Q: What does transition-state theory on r2SCAN+rVV10 give for the reaction [C6H5S]* + HfCp(NMe2)3 → NMe2* + [C6H5S]Hf(C5H5)(NMe2)2 (HfCp(NMe2)3 = (cyclopentadienyl)tris(dimethylamido)hafnium) at a full inhibitor layer of benzenethiol (bound by PhSH + OH* → C6H5S* + H2O; 4.2 per nm²), less one molecule per cell, on a-HfO$_2$ (6.7 OH/nm²) (supercell area 1.19 nm², p$_{gas}$ = 10 Pa) (remark: not checked against measurements; from a constrained structure, not a true saddle; one patch of a glass that a learned potential made; with estimated vibrations)?
A: The log10 of the pre-exponential factor for the reaction from the adsorbed state in s⁻¹ at 250 °C is 8.1 and the log10 of the first-order rate constant for reaction of the adsorbed species, in s⁻¹, at 250 °C is -7.5.

Q: What does rev-vdW-DF2 give for an adlayer of atomic H on Si-terminated PtSi(011) (axes b < a < c) (1.58 nm² cell)?
A: The eΦ at an adsorbate coverage of 0.6 per nm² is 5.04 eV, the average QTAIM (Bader) charge per adsorbate at 0.6 nm⁻² is -0.61 e, the eΦ at an adsorbate coverage of 2.5 per nm² is 4.96 eV, the average QTAIM (Bader) charge per adsorbate at 2.5 nm⁻² is -0.61 e, the eΦ at an adsorbate coverage of 5.1 per nm² is 4.92 eV and the average QTAIM (Bader) charge per adsorbate at 5.1 nm⁻² is -0.61 e.